gaseous BH2Br (name: bromoborane) was studied in r2SCAN-D4//ωB97X-D3(BJ) (remark: this method's mean absolute error is over its lab check's limit), where its vertical ionization potential equals 10.65 eV. The point defect Ru_i in tetragonal lead titanium oxide was studied in HSE06 (remark: a lower state may be missing; less sure for a partly filled d or f shell; the host's gap is unsure; this method missed its lab check), where its (+/0) level relative to the valence band maximum equals 1.74 eV and its (+/0) level's depth below the conduction band minimum equals 1.40 eV. Within PBEsol, carbon (C) [#227] ([221] tensile deformation with full transverse and shear relaxation) (remark: the same calculation in r2SCAN missed its lab check) is found to have an ideal tensile strength (first maximum of the true stress) of 93.1 GPa. An O atom (bonded to 3 Ga; 1.86 Å from the defect) at an O vacancy holding two H (charge +2; as one H on metal and a hydroxyl; the missing O was bonded to 3 Ga; nearest metals Ga at 2.0 Å, Ga at 2.2 Å, Ga at 2.6 Å, Ga at 3.2 Å and Ga at 3.4 Å) in amorphous InGaO_x (In/Ga = 1/5) was studied in r2SCAN (remark: such values missed their lab check; a learned potential made the glass), where its ¹⁷O NMR quadrupolar coupling parameter C_Q equals 3.76 MHz and its asymmetry ηQ of the quadrupole coupling tensor equals 0.57. gaseous RuHF2⁻ (triplet, anion of: difluorohydridoruthenium) was studied in ωB97X-D3(BJ), where its Ru Hirshfeld charge equals 0.02 e, its H Hirshfeld charge equals -0.15 e, its Hirshfeld charge per F atom equals -0.43 e, its Hirshfeld ρs(Ru) equals 1.79, its Hirshfeld ρs(H) equals -0.01 and its Hirshfeld ρs per F atom equals 0.11. Within ωB97M-V/SMD//B3LYP-D4 with no outer waters, the triply charged cation [Ce(H3SiO4)(H2O)7]³⁺ in water (square antiprismatic, singlet, ligand bound by 1 O, protonated at O ×3; ligand, in any protonation state: silicate) is found to have a Ce-O(ligand) bond order (Wiberg) of 1.24, a smallest Ce–O(water) Wiberg bond index (WBI) of 0.40 and a highest Wiberg bond index (WBI) between Ce and a coordinated water molecule of 0.44. gaseous Sc(MeCp)2 (name: bis(methylcyclopentadienyl)scandium) was studied in B2GP-PLYP-D3(BJ)//ωB97X-D3(BJ) (remark: not checked against measurements), where its vertical ionization potential equals 4.88 eV and its adiabatic ionisation potential (AIP) equals 4.83 eV. Interstitial cobalt (Co_i) diffusion in monoclinic hafnium dioxide (path: the lowest for long-range travel along one line, charge +2) was studied in HSE06 (remark: a change of spin could lower the barrier; a rival form or path lies close; not checked against measurements), where its volume of migration, defined as +∂Em/∂p equals 6.2 Å3. Within B3LYP-D4/C-PCM with 12 explicit outer waters, the [LaF3(H2O)5] species in an aqueous medium (eight-coordinate dodecahedral, singlet spin state) is found to have a d_avg(La–F) of 2.426 angstrom, a ⟨r(La–OH2)⟩ of 2.689 angstrom, a no. of H-bonds donated to outer H₂O of 8 and a number of solute–outer water hydrogen bonds with the solute as acceptor of 8. The point defect Au_i in α-silicon nitride [#159] was studied in HSE06 (remark: a lower state may be missing; this method missed its lab check on levels), where its no-phonon line energy for hole trapping by the defect in charge state 0 equals 3.63 eV, its relaxation energy for hole capture in charge state 0 equals 0.88 eV, its average vibrational quantum for hole capture by a center of charge 0 equals 75 meV, its lower-bound Huang-Rhys factor for capture of a hole by the defect with charge 0 equals 11.7, its classical barrier for nonradiative hole capture in charge state 0 equals 2.15 eV and its luminescence peak if a centre of charge 0 captures a hole radiatively equals 2.75 eV. Within HSE06+rVV10 on r2SCAN+rVV10 geometries, one Sc atom on a freestanding ML h-BN membrane with a single B-site vacancy (V_B) (remark: the same calculation in r2SCAN+rVV10 missed its lab check) is found to have a binding strength at the deepest site, measured from the isolated atom (positive if bound) of 11.75 eV, a transition-state energy relative to the isolated atom, for passage through the sheet of -9.65 eV, a ΔE at the most stable site, relative to an adatom on the defect-free sheet of -11.46 eV and an energy of the penetration transition state referenced to the adatom on the pristine sheet of -9.36 eV. MoOCl4 adsorbed on monoclinic ZrO2(-111), hydroxylated (4.5 bridging OH per nm²) (A = 1.33 nm² per cell) was studied in HSE06-D3(BJ)//r2SCAN+rVV10 (remark: not checked against measurements; includes a rearrangement of the surface), where its ΔE_ads for the molecularly adsorbed state (negative = stable) equals -2.78 eV. Within r2SCAN, a Zn atom (bonded to 4 O; 3.61 Å from the defect) at an O vacancy holding one H (charge -1; as H on metal; the missing O was bonded to 1 In and 3 Zn; nearest metals Zn at 1.6 Å, Zn at 1.8 Å, In at 2.0 Å, Zn at 2.1 Å and Zn at 3.5 Å) in a-InGaZnO (In:Ga:Zn = 1:1:4) (remark: such values missed their lab check; a learned potential made the glass; it may ionize in a larger cell; metals trap two of the electrons, and in HSE06 such forms are almost never as stable as charge +1) is found to have a nuclear quadrupole coupling constant C_Q of ⁶⁷Zn of -32.1 MHz and an asymmetry ηQ of the quadrupole coupling tensor of 0.85. The reaction MoO2Cl2 → MoO2Cl2* (between the inhibitors) at a full inhibitor layer of 1-hexyne (bound by BuCCH → C6H9* + ½ H2; 5.6 per nm²), less one molecule per cell, on clean TiN(100) surface (A = 1.78 nm² per cell) was studied in rev-vdW-DF2//r2SCAN+rVV10 (remark: not checked against measurements), where its energy of the adsorbed products relative to the separated reactants equals -3.97 eV. The point defect Ir_Ga in IGZO (InGaZnO4) [#10] (cation-ordered structure, total magnetic moment 1 μB for q = +3 and 0 μB for q = +2) was studied in HSE06 + one-dimensional multiphonon theory (remark: the repulsion is overstated; depends on where the coupling is taken; such values missed their lab check badly, and real capture can be far faster), where its direct multiphonon hole capture cross-section at room temperature, charge state +2 equals 1.6e-24 cm², its direct multiphonon hole capture cross-section at 450 K, charge state +2 equals 5e-23 cm² and its direct multiphonon rate coefficient for hole capture at room temperature into the defect with initial charge q = +2 equals 1.3e-17 cm³/s. an isolated pair of neutral Pd and Cs atoms (lowest electronic state found, head-on collision, by centre-of-mass energy) was studied in scalar-relativistic r2SCAN (remark: not checked against measurements), where its distance of closest approach at 1 eV equals 1.959 angstrom, its distance of closest approach at 3 eV equals 1.867 angstrom, its distance of closest approach at 10 eV equals 1.692 angstrom, its distance of closest approach at 30 eV equals 1.480 angstrom, its distance of closest approach at 100 eV equals 1.220 angstrom and its distance of closest approach at 300 eV equals 0.984 angstrom.